Simulation summary

We ran rev-vdW-DF2 on Ir(Me-amd)(CO)2* → Ir(CH3NC(CH3)NCH2)(CO)2* + H* on Ir(111) with 23.6 B nm⁻² preadsorbed (1.61 nm² cell, Me-amd: N,N'-dimethylacetamidinate) (remark: this method puts whole depositions too far uphill; the surface itself rearranges; the layer rearranges into a higher form than its reference, and a lower one may exist; the search may have missed a lower arrangement of the layer) and found that its reaction energy (each species adsorbed separately) is -2.36 eV.
We ran LAK on r2SCAN geometries on an In atom (bonded to 5 O; to 6 O without the defect; 2.83 Å from the defect) at an O vacancy with one H 2.0 Å away (charge -1; as H on metal; the missing O was bonded to 3 In and 1 Zn; the metals nearest to the vacant site are Zn at 1.5 Å, In at 2.0 Å, In at 2.3 Å, In at 2.8 Å and In at 3.0 Å) in In-Zn-O in the amorphous phase (In:Zn at. ratio 1:1) (remark: such values missed their lab check, which had only other elements; a learned potential made the glass; it may ionize in a larger cell; metals trap two of the electrons, and in HSE06 such forms are almost never as stable as charge +1) and found that its quadrupole coupling C_Q of ¹¹⁵In is 178 MHz.
We ran r2SCAN+rVV10 on a single Sn adatom at an A step (with a square microfacet) of Ru(0001) (remark: this method missed its lab check on metal adatoms; the slab's magnetism may be an artefact) and found that its adsorption energy at the step's foot, from the free atom (negative if bound) is -5.795 eV.
We ran BEEF-vdW on rescaled rev-vdW-DF2 geometries on subsurface N interstitial at the Al-terminated NiAl(100) surface (1.5 N atoms/nm², lowest-energy site 2.15–4.3 Å below the surface) (remark: the same calculation in rev-vdW-DF2 missed its lab check on pure metals) and found that its energy relative to N on the surface is 2.80 eV.
When a lone Sb ad-atom directly on ZrN(100), with no layer in between is calculated with transition-state theory on RPBE with r2SCAN+rVV10's prefactor (remark: the same calculation in r2SCAN+rVV10 missed its lab check on barriers; the program warned about an electronic state), the rate per path of hopping in the easiest direction (25 °C) is 3.1 s⁻¹, the rate per path of hopping in the easiest direction (100 °C) is 820 s⁻¹, the rate per path of hopping in the easiest direction (250 °C) is 480000 s⁻¹ and the rate per path of hopping in the easiest direction (400 °C) is 1.6e+07 s⁻¹.
When the recoil ejection of SiF from the surface of F-passivated 2×1 Si(100) surface with each dimer atom capped by a single F (50° off-normal (outward) kick at a random open azimuth on the entire SiF unit, its Si 1.51 Å under the highest atom and 3-fold Si-Si bonded to the surface, 1.18 nm² surface cell at 0 K) is calculated with r2SCAN, the mean length of its Si-Si bonds to the surface (before the kick) is 2.37 Å, the Si-F bond length within the group (before the kick) is 1.61 Å and the total Bader charge of the group (before the kick) is -0.03 e.
We ran r2SCAN on (100) cleavage with S replacing N atoms at the fracture plane in titanium(III) nitride (Fm-3m) (2.79 S/nm² (1 per 4 in-plane primitive cells), charge-neutral cell, cleaved between planes 2.12 Å apart, Ti and N in the outermost layer of both faces) and found that its rigid separation energy (at a rigid opening of 0.25 Å) is 0.418 J/m², its rigid separation energy (at a rigid opening of 0.37 Å) is 0.739 J/m², its rigid separation energy (at a rigid opening of 0.45 Å) is 0.955 J/m², its rigid separation energy (at a rigid opening of 0.65 Å) is 1.453 J/m², its rigid separation energy (at a rigid opening of 0.9 Å) is 1.917 J/m² and its rigid separation energy (at a rigid opening of 1.4 Å) is 2.446 J/m².
We ran r2SCAN on an In atom (neighbours O at 2.07, 2.10, 2.17 and 2.21 Å; H at 1.82 Å; nearest metal Zn at 3.13 Å; 1.82 Å from the defect) at an O vacancy holding two H (charge 0; as two H on metals; the missing O was bonded to 1 In and 3 Zn; nearest metals In at 2.0 Å, Zn at 2.1 Å, Zn at 2.1 Å, Zn at 2.3 Å and In at 3.3 Å) in amorphous In-Zn oxide (In:Zn = 1:3) (remark: such values missed their lab check, which had only other elements; a learned potential made the glass; the sign means little, as η is near 1) and found that its quadrupole coupling C_Q of ¹¹⁵In is -177 MHz and its field-gradient asymmetry η is 0.99.
We ran r2SCAN on an O atom (bonded to 3 In and 1 Zn; to 1 In and 2 Zn without the defect; 2.68 Å from the defect) at an O vacancy with one H 3.7 Å away (charge -1; as H on metal; the missing O was bonded to 1 In and 2 Zn; the metals nearest to the vacant site are Zn at 1.7 Å, In at 1.8 Å, Zn at 1.8 Å, Zn at 3.0 Å and In at 3.4 Å) in In-Zn-O in the amorphous phase (In:Zn at. ratio 2:1) (remark: not checked against measurements; a learned potential made the glass; it may ionize in a larger cell; metals trap two of the electrons, and in HSE06 such forms are almost never as stable as charge +1; without the cell's charged background, about 0.2 eV higher per unit of positive charge; with the core hole its sign may differ) and found that its initial-state O 1s binding-energy shift (relative to its element's mean in the defect-free film) is -0.24 eV and its initial-state O 1s binding-energy shift (relative to the same atom without the defect) is 0.05 eV.
We ran DD-RSH-CAM on an Ag-on-B substitution (AgB) in cubic boron monophosphide and found that its distance from the Ag atom to its nearest neighbour, P (charge +2) is 2.25 Å, its displacement of the Ag atom from the lattice site (charge +2) is 0.23 Å, its distance from the Ag atom to its nearest neighbour, P (charge +1) is 2.26 Å, its displacement of the Ag atom from the lattice site (charge +1) is 0.15 Å, its distance from the Ag atom to its nearest neighbour, P (charge 0) is 2.25 Å and its displacement of the Ag atom from the lattice site (charge 0) is 0.11 Å.
We ran HSE06 on a near-interfacial H_i defect in a heterostructure of a-Al2O3 on bixbyite In2O3(001) (depth 2.1 Å in bixbyite In2O3 (from interface 1), 1 O neighbours at q = +1, 1 In neighbours at q = -1) (remark: one site in one model) and found that its net spin moment (charge state -1) is 0.00 μB, its length of the H atom's shortest bond, to In (charge state -1) is 1.878 Å and its intrinsic atomic orbital (IAO) charge of the H atom (charge state -1) is -0.25 e.
When an In atom (with a share of the trapped electrons; neighbours O at 2.10, 2.10 and 2.38 Å; nearest metal Zn at 2.64 Å; 1.61 Å from the defect) at an O vacancy (charge 0; the missing O was bonded to 2 In and 2 Zn; nearest metals In at 1.6 Å, Zn at 1.8 Å, In at 2.3 Å, Zn at 2.5 Å and Zn at 3.4 Å) in amorphous In-Ga-Zn oxide (In:Ga:Zn = 2:1:3) is calculated with r2SCAN (remark: not checked against measurements; a learned potential made the glass; with the core hole its sign may differ), the initial-state In 1s binding-energy shift (relative to its element's mean in the defect-free film) is 0.34 eV and the initial-state In 1s binding-energy shift (relative to the same atom without the defect) is 0.07 eV.
When Hf at the coincidence interface of Mo(110) with N-terminated TiN(111) (one solute atom per 0.98 nm², matched at 14:13 surface cells, rotated by 0.8°, TiN strained by 0.2% and -2.7%) is calculated with r2SCAN (remark: this method missed its lab check; an idealized interface, with no sites tried inside the TiN; the fracture surfaces are metastable), the Rice-Wang change in the work of separation per solute atom (negative if embrittling) (solute on the Mo fracture surface) is 0.55 eV and the change in the work of separation per area (solute on the Mo fracture surface) is 0.09 J/m².
We ran HSE06 on a pair made of an Y-on-Ge substitution and H in an interstitial position (Y_{Ge}–H_{i}) in hexagonal germanium(IV) oxide (charge +1, spin 1/2, about C1 symmetry, nucleus: Y with 7 O at 2.01 to 3.03 Å, part of the defect, 3.03 Å from the atom with the most spin) (remark: a lower, rearranged state exists; the isotropic part lacks core polarization) and found that its principal ⁸⁹Y hyperfine value (smallest in size) is 0.44 MHz, its principal ⁸⁹Y hyperfine value (middle in size) is 0.64 MHz and its principal ⁸⁹Y hyperfine value (largest in size) is 0.66 MHz.
We ran HISS on an Y-on-Ti substitution (YTi) in anatase titanium(IV) oxide (μ_tot(q = 0) = 1 μB, μ_tot(q = -1) = 0 μB) (remark: the same atoms are lower as another defect; the host also self-traps holes; such barriers missed their lab check, and real ones can be far lower) and found that its classical capture barrier from the configuration-coordinate curves (hole capture at charge -1) is 0.00 eV and its Marcus capture barrier (hole capture at charge -1) is 0.00 eV.
When the gas-phase ligand exchange Ti(CH3)2Cp2 + Zn(C2H5)2 → Ti(C2H5)(CH3)Cp2 + Zn(C2H5)(CH3) is calculated with ωB97X-D3(BJ), the reaction entropy at 298 K and 1 bar is 0.4 J/(mol K) and the zero-point contribution to the reaction enthalpy is 0.3 kJ/mol.
We ran PBE0-D3(BJ)/SMD//B3LYP-D4 on Si–Si bond oxidation in SiH(SiH3)(OH)-SiH3 (Si cluster model) by aqueous ClO⁻ (microsolvated by 3 additional H2O, etchant at 1 M, multistep oxidative route, not the lowest identified) (remark: this method missed its lab check; only the oxidant's O transfer was searched, and its Cl transfer may be much faster) and found that its Gibbs energy barrier at 25 °C (largest rise from the reactants or any minimum reached first) is 41.3 kJ/mol.
We ran r2SCAN on an O atom (neighbours Ga at 1.87 Å (which has 4 O), Ga at 1.88 Å (5 O), Ga at 1.90 Å (3 O); 2.64 Å from the defect) at interstitial H (charge -1; as H on metal; nearest metals Ga at 1.5 Å, Ga at 3.0 Å, Ga at 3.0 Å, Ga at 3.2 Å and Ga at 3.3 Å) in In-Ga-O in the amorphous phase (In:Ga at. ratio 1:5) (remark: such values missed their lab check; a learned potential made the glass; usually not the lowest form at this charge) and found that its quadrupole coupling C_Q of ¹⁷O is 5.62 MHz and its field-gradient asymmetry η is 0.30.
When an ordered alloy with N on 1 of 8 P sites in InP (F-43m) (neutral In8P7N cell of symmetry F-43m, in tension along [111], other stresses relaxed) is calculated with PBEsol, the true tensile stress (at 1% tensile strain) is 1.07 GPa, the true tensile stress (at 2.5% tensile strain) is 2.69 GPa, the true tensile stress (at 5% tensile strain) is 5.29 GPa, the true tensile stress (at 7.5% tensile strain) is 7.72 GPa, the true tensile stress (at 8.8% tensile strain) is 8.81 GPa and the true tensile stress (at 10% tensile strain) is 9.78 GPa.
When the aqueous cleavage of the Si-Si bond of SiH2(SiH3)-SiH3 (a cluster model of silicon) by OH⁻ (6 further explicit waters, etchant at 1 mol/L, associative path) is calculated with r2SCAN-D4/SMD//B3LYP-D4 (remark: this method missed its lab check; the change with temperature is unreliable), the log10 of the Eyring rate per bond in s⁻¹ (80 °C, 1 mol/L of etchant) is 2.3.
We ran G0W0@ωB97X-D3(BJ)//ωB97X-D3(BJ) on gaseous Zn(Me-amd) (name: (N,N'-dimethylacetamidinato)zinc) (remark: not checked against measurements) and found that its binding energy of occupied level 19 (counted from the highest, with levels of like energy grouped) is 16.6 eV, its binding energy of occupied level 20 (counted from the highest, with levels of like energy grouped) is 17.2 eV, its binding energy of occupied level 21 (counted from the highest, with levels of like energy grouped) is 21.1 eV, its binding energy of occupied level 22 (counted from the highest, with levels of like energy grouped) is 22.9 eV, its binding energy of occupied level 23 (counted from the highest, with levels of like energy grouped) is 23.7 eV and its binding energy of occupied level 24 (counted from the highest, with levels of like energy grouped) is 26.4 eV.
When H interstitial in amorphous Ga-Zn-O (Ga:Zn = 2:1) (number of atoms: 168, sample index: 8, Fermi level: CBM, reference: ½H2) is calculated with HISS (remark: a learned potential made the glass; not checked against measurements; corrected for the glass's own relaxation), the formation energy at the most stable site (charge -1, counting only the hydride at -1) is -0.38 eV.
We ran r2SCAN+rVV10 on the reaction Zr-O + HCl → Zr-Cl + H-O of one molecule with one Zr-O bond in Zr2Al2O7 in the amorphous state (scissile Zr–O bond of 2.17 Å, picked for low TS and product energy, attacked Zr bound to 7 O, leaving O bound to 1 Al and 2 Zr at angles of 99° and 138° to the bond) (remark: this method missed its lab check on reaction energies; a learned potential made the glass; other bonds change too; the search is unsure in glasses with a metal; the molecule falls apart with no barrier; the attacked bond doesn't fully break) and found that its free energy of reaction (each gas at 1 bar, 25 °C) is 0.31 eV, its free energy of reaction (each gas at 1 bar, 400 °C) is 0.91 eV and its free energy of reaction (each gas at 1 bar, 900 °C) is 1.69 eV.
When Mn diffusion by exchange with a vacancy in columbium carbide (Fm-3m) (replacing carbon, with a carbon-site vacancy as its partner) is calculated with PBEsol on r2SCAN geometries (remark: not checked against measurements; the ideal crystal is unstable in this method), the solute-vacancy binding energy (positive if they attract) is 0.24 eV.
When the aqueous conversion of [Sn(CH2N5)(OH)(H2O)2] (distorted seesaw, singlet, ligand bound by 1 ring N) to [Sn(CH2N5)(OH)(H2O)] (trigonal pyramidal, singlet, ligand bound by 1 ring N) (balanced by liquid water; ligand, in any protonation state: 5-aminotetrazolate) is calculated with PBE0-D3(BJ)/SMD//B3LYP-D4 with no outer waters (remark: not checked against measurements), the standard Gibbs energy change at 25 °C is -5.6 kJ/mol.
When Ag diffusion by exchange with a vacancy in vanadium(III) nitride (P-6m2) (replacing nitrogen, with a nitrogen-site vacancy as its partner) is calculated with RPBE on r2SCAN geometries (remark: the same calculation in r2SCAN missed its lab check; an upper bound), the activation energy of diffusion at a fixed vacancy concentration is 2.11 eV.
When diffusion of the pair of substitutional Mg and a vacancy on Si sites along the (211) twin boundary in C11b WSi2 is calculated with r2SCAN (remark: not checked against measurements), the migration barrier (along [1-20]) is 2.16 eV, the migration barrier (along [21-5]) is 2.16 eV and the migration barrier in the easiest direction minus the bulk's is 1.32 eV.
When the reaction Sc* + F* + CF3COOH(g) → Sc(CF3COO)* + HF(g) at a top Sc atom (originally bonded to 5 F) on ScF3(100) at its fivefold site (1.62 nm² cell) is calculated with HSE06-D3(BJ)//r2SCAN+rVV10 (remark: not checked against measurements; includes a rearrangement of the surface), the reaction energy of the ligand's uptake is -0.74 eV.
We ran HSE06 on r2SCAN geometries on a Ga atom (bonded to 4 O; 3.06 Å from the defect) at an O vacancy with one H 2.2 Å away (charge -1; as H on metal; the missing O was bonded to 2 Ga and 1 Zn; the metals nearest to the vacant site are Ga at 1.6 Å, Ga at 1.6 Å, Zn at 2.1 Å, Ga at 3.2 Å and Zn at 3.4 Å) in amorphous InGaZnO4 (cooled at 3 K/ps) (remark: such values missed their lab check; a learned potential made the glass; metals trap two of the electrons, and in HSE06 such forms are almost never as stable as charge +1; the sign means little, as η is near 1) and found that its quadrupole coupling C_Q of ⁷¹Ga is -15.2 MHz.
We ran rev-vdW-DF2 on the breakup of surface-bound SiClI2 into an adsorbed SiClI fragment and one iodine adatom on the scandium/silicon-terminated (010) face of ScSi (c the shortest axis, b the longest) (remark: this method missed its lab check; further bonds break past the saddle) and found that its activation barrier from the adsorbed reactant is 0.04 eV.
When a pair made of a S-on-N substitution and a Ga vacancy defect (SN–VGa) in gallium mononitride (charge +1, spin 3/2, about C3v symmetry, nucleus: S with 3 Ga at 2.29 Å, part of the defect, 3.04 Å from the atom with the most spin) is calculated with HSE06 (remark: the ground state is unsure; the isotropic part lacks core polarization), the principal ³³S hyperfine value (smallest in size) is 23.2 MHz, the principal ³³S hyperfine value (middle in size) is 23.2 MHz and the principal ³³S hyperfine value (largest in size) is 29.6 MHz.
We ran HSE06 ΔSCF on r2SCAN+rVV10 geometries on a surface Al atom (bonded to 3 N, and to N of the adsorbate; 0.1 Å above the adsorbate-free surface's top heavy atom; one of 2 alike) beside intact adsorbed Hf(NEtMe)4 on bare AlN(10-10) (coverage 0.59 per nm²) (remark: its lab check passed, but had no case like this; partly dissociated, with a bond stretched by over 18%; its calibration, in a metal, may not carry over; at best metastable, as a reacted form is lower) and found that its core-level Al 2p3/2 binding energy (from the vacuum level of the adsorbate-free surface, calibrated to one measured line) is 77.24 eV.